Computed values

Compound, Space group, System, Theory, Remark, Result
wurtzite aluminum nitride, "P6₃mc, no. 186", "Bi substitutional on Al, charge +2, no free-carrier scattering, 1e20 defects/cm³, averaged over directions", HSE06 (partly with r2SCAN force constants) + T-matrix and Boltzmann transport, "the same calculation in r2SCAN missed its lab check on dopants that give free carriers; the defect's scattering is probably a little low; from a small supercell, whose images affect the defect strongly", κL reduction at 300 K 69 %; 300 K thermal resistivity rise due to defects 6.6 m K/kW
zinc-blende GaAs, -, "Mo_Ga, charge +1, 2 unpaired electrons, no free-carrier scattering, 1e20 defects/cm³", HSE06 (partly with r2SCAN force constants) + T-matrix and Boltzmann transport, "the same calculation in r2SCAN missed its lab check on dopants that give free carriers; the defect's scattering is probably a little low; leaves out scattering by the defect's spin or reorientation; from a small supercell, whose images affect the defect strongly", κL reduction at 300 K 28 %; 300 K thermal resistivity rise due to defects 8.3 m K/kW
cubic diamond (C), -, "Li_i, charge +1, no free-carrier scattering, 1e20 defects/cm³", HSE06 (partly with r2SCAN force constants) + T-matrix and Boltzmann transport, "the same calculation in r2SCAN missed its lab check on dopants that give free carriers; from a small supercell, whose images affect the defect strongly", κL reduction at 300 K 42 %; 300 K thermal resistivity rise due to defects 0.28 m K/kW
cubic BAs, -, "Sb_As, neutral, 1e20 defects/cm³", r2SCAN + T-matrix and Boltzmann transport, this method missed its lab check, κL reduction at 300 K 85 %; 300 K thermal resistivity rise due to defects 3.8 m K/kW
cubic InAs, No. 216, "Fe_In, neutral, 5 unpaired electrons, 1e20 defects/cm³", r2SCAN + T-matrix and Boltzmann transport, this method missed its lab check; leaves out scattering by the defect's spin or reorientation; the host's gap nearly or wholly closes in this functional, κL reduction at 300 K 22 %; 300 K thermal resistivity rise due to defects 12 m K/kW
4H-SiC, -, "Gd_Si, 4H polytype, quasi-cubic (k) Si site, charge -1, no free-carrier scattering, 1e20 defects/cm³, averaged over directions", r2SCAN + T-matrix and Boltzmann transport, this method missed its lab check on dopants that give free carriers; the defect's scattering is probably a little low, κL reduction at 300 K 69 %; 300 K thermal resistivity rise due to defects 5.2 m K/kW
diamond cubic Si, Fd-3m, "Ru on Si's site, neutral, 1e20 defects/cm³", HSE06 (partly with r2SCAN force constants) + T-matrix and Boltzmann transport, "the same calculation in r2SCAN missed its lab check; from a small supercell, whose images affect the defect strongly", κL reduction at 300 K 52 %; 300 K thermal resistivity rise due to defects 6.3 m K/kW
zinc-blende AlAs, -, "O_As, charge +1, O relaxed off the site, no free-carrier scattering, 1e20 defects/cm³", PBEsol (partly with r2SCAN force constants) + T-matrix and Boltzmann transport, the same calculation in r2SCAN missed its lab check on dopants that give free carriers; the defect's scattering is probably a little low, κL reduction at 300 K 63 %; 300 K thermal resistivity rise due to defects 24 m K/kW
zinc-blende GeSi, -, "Pb_Ge, ordered model, neutral, 1e20 defects/cm³", PBEsol (partly with r2SCAN force constants) + T-matrix and Boltzmann transport, "the same calculation in r2SCAN missed its lab check; the real, disordered material conducts heat much less well", κL reduction at 300 K 63 %; 300 K thermal resistivity rise due to defects 16 m K/kW
beta-Si3N4, -, "Ta_Si, charge +1, no free-carrier scattering, 1e20 defects/cm³, averaged over directions", PBEsol (partly with r2SCAN force constants) + T-matrix and Boltzmann transport, the same calculation in r2SCAN missed its lab check on dopants that give free carriers; the defect's scattering is probably a little low; this method makes the pure crystal's conductivity far too high; a defect's relative effect may be much too large, κL reduction at 300 K 69 %
bixbyite In2O3, Ia-3, "N on O's site, neutral, 1 unpaired electron, 1e20 defects/cm³", PBEsol (partly with r2SCAN force constants) + T-matrix and Boltzmann transport, the same calculation in r2SCAN missed its lab check; leaves out scattering by the defect's spin or reorientation, κL reduction at 300 K 7.4 %; 300 K thermal resistivity rise due to defects 6.3 m K/kW
zinc-blende GaP, No. 216, "O_P, charge -1, no free-carrier scattering, 1e20 defects/cm³", PBEsol (partly with r2SCAN force constants) + T-matrix and Boltzmann transport, "the same calculation in r2SCAN missed its lab check on dopants that give free carriers; the defect's scattering is probably a little low; from a small supercell, whose images affect the defect strongly", κL reduction at 300 K 58 %; 300 K thermal resistivity rise due to defects 14 m K/kW